When Sr15Cu8SnIr8O48 (space group P1) is calculated with r2SCAN+U (remark: the magnetic order is undecided), the maximum local moment m_max is 1.12 μ_B, the saturation magnetization is 0.12 T and the energy gain of the FM state over the most stable alternative spin configuration is -7 meV per magnetic atom. When Y₇Cu₁₆CoO₃₂ (space group P1) is calculated with r2SCAN+U, the atomic volume is 10.7 Å³/atom. We ran a search for hops corrected in HSE06 (with a learned potential, which alone relaxed some or all structures) on Sr₂GeO₄ (space group P2₁/c) and found that its lowest barrier to long-range interstitial H migration with the HSE06 hybrid functional is 0.643 eV. We ran DFT-r2SCAN on the B interstitial in Hf₄SiN₃ (space group P6₃/mmc) and found that its interstitial boron binding energy is 0.54 eV, its partial atomic volume of a single added B atom is 0.6 Å^3 and its change in total magnetic moment of the cell on adding one B atom is 0.00 μ_B. We ran r2SCAN+rVV10 on 1T''-VTe₂ and found that its exfoliation energy is 24.0 meV/Å² and its E_exf (no vdW term) is 7.23 meV/Å². We ran the study of a defect (r2SCAN, against HSE06's band edges) on the S interstitial in Al₂HfO₅ (space group Cmcm) and found that its mid-gap defect formation energy in the most favourable chemical-potential limit is 3.58 eV and its energy to form the interstitial from its elemental reservoir at a mid-gap Fermi level is 3.58 eV. We ran DFT-r2SCAN on a (110)-oriented surface of AgBS₂ (space group I4̄2d) and found that its ionization potential is 5.88 eV. We ran DFT-r2SCAN on Sr₂Pd₄Zn₅ (space group Fmmm) and found that its crystallographic density D_x is 7.18 g cm⁻³, its E_compound − E_competing phases is 26 meV atom⁻¹, its cohesive energy is 3.04 eV atom⁻¹ and its D(E_F) is 0.29 per eV per atom.